Simulation summary

Q: What does r2SCAN+DMFT at 600 K with a fixed double counting, paramagnetic, from the conductivity under 0.5 eV give for TbFeAl (Amm2)?
A: The plasma energy of the conductivity under 0.5 eV by DMFT is 3.91 eV.

Q: What does r2SCAN+DMFT at 600 K with no U on the anions, paramagnetic, from the conductivity under 0.5 eV give for Ga$_{2}$Ti$_{7}$O$_{6}$ (C2/m)?
A: The plasma energy of the conductivity under 0.5 eV by DMFT is 2.77 eV.

Task: estimate the r2SCAN+DMFT at 600 K with a fixed double counting, paramagnetic, from the conductivity under 0.5 eV result for Hf$_{2}$FeAl$_{3}$ (R-3m).
Answer: plasma energy of the conductivity under 0.5 eV by DMFT 4.08 eV

Q: What does r2SCAN+DMFT at 600 K with J = 0.3 eV and a fixed double counting, paramagnetic, from the conductivity under 0.5 eV give for tetragonal ErFe2Ge2 (I4/mmm) (j: 0.3, double counting: fixed, bands: r2scan, kelvin: 600, wavelength: 5000)?
A: The plasma energy of the conductivity under 0.5 eV by DMFT is 3.62 eV.

Task: estimate the r2SCAN+DMFT at 600 K with a fixed double counting, paramagnetic, from the conductivity under 0.5 eV result for Heusler Co$_{2}$MnGa.
Answer: plasma energy of the conductivity under 0.5 eV by DMFT 3.16 eV

Task: estimate the r2SCAN+DMFT at 600 K with a fixed double counting, paramagnetic, from the conductivity under 0.5 eV result for Fe$_{2}$MoAl (Fm-3m).
Answer: plasma energy of the conductivity under 0.5 eV by DMFT 3.43 eV

Task: estimate the r2SCAN+DMFT at 600 K with no U on the anions, paramagnetic, from the conductivity under 0.5 eV result for Ag$_{2}$NiO$_{2}$ (C2/m).
Answer: plasma energy of the conductivity under 0.5 eV by DMFT 4.04 eV

Q: What does r2SCAN+DMFT at 600 K with a fixed double counting, paramagnetic, from the conductivity under 0.5 eV give for Mn$_{3}$FeAl$_{4}$ (P4/mmm) (double counting: fixed, kelvin: 600, wavelength: 555)?
A: The plasma energy of the conductivity under 0.5 eV by DMFT is 3.92 eV.

Q: What does r2SCAN+DMFT at 600 K with a fixed double counting, paramagnetic, from the conductivity under 0.5 eV give for YCo$_{9}$Si$_{2}$ (I4$_{1}$/amd) (double counting: fixed, kelvin: 600, wavelength: 450)?
A: The plasma energy of the conductivity under 0.5 eV by DMFT is 4.57 eV.

Q: What does r2SCAN+DMFT at 600 K with no U on the anions, paramagnetic, from the conductivity under 0.5 eV give for alpha-MnAs (P63/mmc) (double counting: following, bands: r2scan, kelvin: 600, wavelength: 5000)?
A: The plasma energy of the conductivity under 0.5 eV by DMFT is 3.57 eV.

Task: estimate the r2SCAN+DMFT at 600 K with a fixed double counting, paramagnetic, from the conductivity under 0.5 eV result for Nd$_{2}$Co$_{5}$B$_{4}$ (Fmmm).
Answer: plasma energy of the conductivity under 0.5 eV by DMFT 3.23 eV

Q: What does r2SCAN+DMFT at 600 K with no U on the anions, paramagnetic, from the conductivity under 0.5 eV give for Ti2InN (P63/mmc)?
A: The plasma energy of the conductivity under 0.5 eV by DMFT is 3.79 eV.

Q: What does r2SCAN+DMFT at 600 K with J = 1.5 eV and a fixed double counting, paramagnetic, from the conductivity under 0.5 eV give for Fe$_{3}$GaSi$_{2}$ (P-3m1) (j: 1.5, double counting: fixed, bands: r2scan, kelvin: 600, wavelength: 5000)?
A: The plasma energy of the conductivity under 0.5 eV by DMFT is 4.15 eV.

Q: What does r2SCAN+DMFT at 600 K with no U on the anions, paramagnetic, from the conductivity under 0.5 eV give for Ti$_{3}$CO$_{2}$ (Fddd)?
A: The plasma energy of the conductivity under 0.5 eV by DMFT is 4.34 eV.

Q: What does r2SCAN+DMFT at 600 K with a fixed double counting, paramagnetic, from the conductivity under 0.5 eV give for Mn$_{4}$Fe$_{2}$Ga$_{3}$ (P-3m1)?
A: The plasma energy of the conductivity under 0.5 eV by DMFT is 3.53 eV.

Q: What does r2SCAN+DMFT at 600 K with J = 1.1 eV and a fixed double counting, paramagnetic, from the conductivity under 0.5 eV give for Zr$_{2}$Fe$_{3}$Si (P6$_{3}$/mmc) (j: 1.1, double counting: fixed, bands: r2scan, kelvin: 600, wavelength: 5000)?
A: The plasma energy of the conductivity under 0.5 eV by DMFT is 4.04 eV.